PBEsol gives LiLuPdGe (F-43m, No. 216) an incompressibility of 103 GPa.

SOGGA gives CdRhTe (F-43m) an incompressibility of 114 GPa.

PET-MAD-S 1.6 (machine-learned potential) predicts that TaHfW2 (Fm-3m, No. 225) (fixed TaNbW2 cell) has an incompressibility of 201 GPa.

SevenNet-l3i5 (machine-learned potential) predicts that CuCoAl (P-62m) has an incompressibility of 139 GPa.

PET-OMat-S (machine-learned potential) predicts that TaWV2C4 (C2/m, No. 12) has an incompressibility of 292 GPa.

PBEsol predicts that YO (Fm-3m, No. 225) has an incompressibility of 157 GPa.

PET-MAD-S 1.6 (machine-learned potential) predicts that YZrGe (I4/mmm, No. 139) has an incompressibility of 76 GPa.

PET-MAD-S 1.6 (machine-learned potential) gives B7P3As2Sb2 (R3m, No. 160) an incompressibility of 137 GPa.

PET-OMat-S (machine-learned potential) predicts that MgRePd6 (I4mm, No. 107) has an incompressibility of 157 GPa.

LDA predicts that CuO (Fm-3m, No. 225) has an incompressibility of 236 GPa.

PBEsol predicts that Nb3Ta2W3 (Immm, No. 71) has an incompressibility of 234 GPa.

PBEsol predicts that FeNi2S4 (C2/m, No. 12) (fixed FeV2S4 cell) has an incompressibility of 100 GPa.